* WMoP2I2 (Pmc21), at 4 GPa: r2SCAN+D3(BJ) longest distance from W to its first shell of neighbours 2.952 Å, change in volume -7.763 %